First-principles data

Crystal & Space group & Method & Result \\
\hline
Al3Pt2Sr4 & C2/m & DFT-r2SCAN & Sr 4d contribution to N(EF) in states per eV per Sr atom 0.41; Pt 5d contribution to N(EF) in states per eV per Pt atom 0.17; Al 3p contribution to N(EF) in states per eV per Al atom 0.40 \\
AlIr2ScLa & I-4m2 & DFT-r2SCAN & La 5d contribution to N(EF) in states per eV per La atom 0.63; La 4f contribution to N(EF) in states per eV per La atom 0.088; Sc 3d contribution to N(EF) in states per eV per Sc atom 0.55; Ir 5d contribution to N(EF) in states per eV per Ir atom 0.35; Al 3p contribution to N(EF) in states per eV per Al atom 0.43 \\
Y3IrPtAl2Sn2 & Amm2 & DFT-r2SCAN & Y 4d contribution to N(EF) in states per eV per Y atom 0.49; Ir 5d contribution to N(EF) in states per eV per Ir atom 0.26; Pt 5d contribution to N(EF) in states per eV per Pt atom 0.23; Al 3p contribution to N(EF) in states per eV per Al atom 0.23; Sn 5s contribution to N(EF) in states per eV per Sn atom 0.017; Sn 5p contribution to N(EF) in states per eV per Sn atom 0.23 \\
Ga7IrCa2 & P-4m2 & DFT-r2SCAN & Ca 3d contribution to N(EF) in states per eV per Ca atom 0.27; Ir 5d contribution to N(EF) in states per eV per Ir atom 0.80; Ga 4s contribution to N(EF) in states per eV per Ga atom 0.044; Ga 4p contribution to N(EF) in states per eV per Ga atom 0.24 \\
Sc5NCl8 & C2/m & DFT-r2SCAN & Sc 3d contribution to N(EF) in states per eV per Sc atom 0.69; N 2p contribution to N(EF) in states per eV per N atom 0.033; Cl 3p contribution to N(EF) in states per eV per Cl atom 0.032 \\
Ag3Y2 & Fdd2 & DFT-r2SCAN & Y 4d contribution to N(EF) in states per eV per Y atom 1.55; Ag 4d contribution to N(EF) in states per eV per Ag atom 0.062 \\
NiZrAs & Pnma & DFT-r2SCAN & Zr 4d contribution to N(EF) in states per eV per Zr atom 0.72; Ni 3d contribution to N(EF) in states per eV per Ni atom 0.43; As 4s contribution to N(EF) in states per eV per As atom 0.008; As 4p contribution to N(EF) in states per eV per As atom 0.091 \\
Al4PdMn3 & Pmmm & DFT-r2SCAN & Mn 3d contribution to N(EF) in states per eV per Mn atom 0.72; Pd 4d contribution to N(EF) in states per eV per Pd atom 0.21; Al 3p contribution to N(EF) in states per eV per Al atom 0.21 \\
BiPd8Sr3 & R3m & DFT-r2SCAN & Sr 4d contribution to N(EF) in states per eV per Sr atom 0.24; Pd 4d contribution to N(EF) in states per eV per Pd atom 0.57; Bi 6s contribution to N(EF) in states per eV per Bi atom 0.028; Bi 6p contribution to N(EF) in states per eV per Bi atom 1.12 \\
GaIr2Sc6 & Immm & DFT-r2SCAN & Sc 3d contribution to N(EF) in states per eV per Sc atom 1.02; Ir 5d contribution to N(EF) in states per eV per Ir atom 0.20; Ga 4s contribution to N(EF) in states per eV per Ga atom 0.021; Ga 4p contribution to N(EF) in states per eV per Ga atom 0.30 \\
La2Au4Ga3Al & P-4m2 & DFT-r2SCAN & La 5d contribution to N(EF) in states per eV per La atom 0.99; La 4f contribution to N(EF) in states per eV per La atom 0.11; Au 5d contribution to N(EF) in states per eV per Au atom 0.12; Ga 4s contribution to N(EF) in states per eV per Ga atom 0.049; Ga 4p contribution to N(EF) in states per eV per Ga atom 0.55; Al 3p contribution to N(EF) in states per eV per Al atom 0.39 \\
RuAg3Cl8 & C222 & r2SCAN+rVV10 & Ag 4d contribution to N(EF) in states per eV per Ag atom 0.41; Ru 4d contribution to N(EF) in states per eV per Ru atom 1.28; Cl 3p contribution to N(EF) in states per eV per Cl atom 0.28 \\
GaNi8Si2 & C2/m & DFT-r2SCAN & Ni 3d contribution to N(EF) in states per eV per Ni atom 0.68; Ga 4s contribution to N(EF) in states per eV per Ga atom 0.071; Ga 4p contribution to N(EF) in states per eV per Ga atom 0.23; Si 3p contribution to N(EF) in states per eV per Si atom 0.27 \\
Ta3NpNa4N8 & R-3m & DFT-r2SCAN & Np 6d contribution to N(EF) in states per eV per Np atom 0.022; Np 5f contribution to N(EF) in states per eV per Np atom 1.57; Ta 5d contribution to N(EF) in states per eV per Ta atom 0.25; N 2p contribution to N(EF) in states per eV per N atom 0.039 \\
In2Mg6Ca & P4/mmm & DFT-r2SCAN & Ca 3d contribution to N(EF) in states per eV per Ca atom 0.45; In 5s contribution to N(EF) in states per eV per In atom 0.054; In 5p contribution to N(EF) in states per eV per In atom 0.81 \\
Rh2Ti2La & I4/mmm & DFT-r2SCAN & La 5d contribution to N(EF) in states per eV per La atom 1.05; La 4f contribution to N(EF) in states per eV per La atom 0.091; Ti 3d contribution to N(EF) in states per eV per Ti atom 1.28; Rh 4d contribution to N(EF) in states per eV per Rh atom 0.20 \\
ZnPt5 & Cmmm & DFT-r2SCAN & Pt 5d contribution to N(EF) in states per eV per Pt atom 0.84; Zn 3d contribution to N(EF) in states per eV per Zn atom 0.010 \\
Zn3Ag2Sr2 & C2/m & DFT-r2SCAN & Sr 4d contribution to N(EF) in states per eV per Sr atom 0.75; Ag 4d contribution to N(EF) in states per eV per Ag atom 0.038; Zn 3d contribution to N(EF) in states per eV per Zn atom 0.007 \\
Ga6InY12 & Im-3 & DFT-r2SCAN & Y 4d contribution to N(EF) in states per eV per Y atom 0.68; In 5s contribution to N(EF) in states per eV per In atom 0.023; In 5p contribution to N(EF) in states per eV per In atom 0.19; Ga 4s contribution to N(EF) in states per eV per Ga atom 0.005; Ga 4p contribution to N(EF) in states per eV per Ga atom 0.61 \\
Ir5RuZr6 & P2/m & DFT-r2SCAN & Zr 4d contribution to N(EF) in states per eV per Zr atom 0.61; Ru 4d contribution to N(EF) in states per eV per Ru atom 0.51; Ir 5d contribution to N(EF) in states per eV per Ir atom 0.44 \\
Pt3Ir2V3 & Immm & DFT-r2SCAN & V 3d contribution to N(EF) in states per eV per V atom 1.04; Ir 5d contribution to N(EF) in states per eV per Ir atom 0.33; Pt 5d contribution to N(EF) in states per eV per Pt atom 0.26 \\
BaSr2AsN & P4/mmm & r2SCAN+rVV10 & Ba 5d contribution to N(EF) in states per eV per Ba atom 0.003; Sr 4d contribution to N(EF) in states per eV per Sr atom 0.005; As 4s contribution to N(EF) in states per eV per As atom 0.001; As 4p contribution to N(EF) in states per eV per As atom 0.00; N 2p contribution to N(EF) in states per eV per N atom 0.029 \\
NiSr3C4 & C2/m & DFT-r2SCAN & Sr 4d contribution to N(EF) in states per eV per Sr atom 0.44; Ni 3d contribution to N(EF) in states per eV per Ni atom 0.098; C 2p contribution to N(EF) in states per eV per C atom 0.27 \\
Rb2Ir3NbO12 & C2 & DFT-r2SCAN & Ir 5d contribution to N(EF) in states per eV per Ir atom 0.69; Nb 4d contribution to N(EF) in states per eV per Nb atom 0.061; O 2p contribution to N(EF) in states per eV per O atom 0.16 \\
Ag2CuPd & P4/mmm & DFT-r2SCAN & Pd 4d contribution to N(EF) in states per eV per Pd atom 0.20; Cu 3d contribution to N(EF) in states per eV per Cu atom 0.17; Ag 4d contribution to N(EF) in states per eV per Ag atom 0.061 \\
PdNi3Y4 & Pm & DFT-r2SCAN & Y 4d contribution to N(EF) in states per eV per Y atom 0.89; Ni 3d contribution to N(EF) in states per eV per Ni atom 0.33; Pd 4d contribution to N(EF) in states per eV per Pd atom 0.11 \\
Y4BiAsTe2 & P2/m & r2SCAN+rVV10 & Te 5p contribution to N(EF) in states per eV per Te atom 0.084 \\
Al17W4 & C2/c & DFT-r2SCAN & W 5d contribution to N(EF) in states per eV per W atom 0.63; Al 3p contribution to N(EF) in states per eV per Al atom 0.10 \\
Mg4Ba9N & I4/m & DFT-r2SCAN & Ba 5d contribution to N(EF) in states per eV per Ba atom 0.82; N 2p contribution to N(EF) in states per eV per N atom 0.10 \\
Pd9SnSb2 & P4/mmm & DFT-r2SCAN & Pd 4d contribution to N(EF) in states per eV per Pd atom 0.40; Sn 5s contribution to N(EF) in states per eV per Sn atom 0.044; Sn 5p contribution to N(EF) in states per eV per Sn atom 0.36; Sb 5s contribution to N(EF) in states per eV per Sb atom 0.051; Sb 5p contribution to N(EF) in states per eV per Sb atom 0.85 \\
Pd2Ni2TiZrHfAs4 & Pm & DFT-r2SCAN & As 4p contribution to N(EF) in states per eV per As atom 0.072 \\
RuLaGe2Si & I4mm & DFT-r2SCAN & La 5d contribution to N(EF) in states per eV per La atom 0.26; La 4f contribution to N(EF) in states per eV per La atom 0.098; Ru 4d contribution to N(EF) in states per eV per Ru atom 0.61; Ge 4s contribution to N(EF) in states per eV per Ge atom 0.050; Ge 4p contribution to N(EF) in states per eV per Ge atom 0.16; Si 3p contribution to N(EF) in states per eV per Si atom 0.32 \\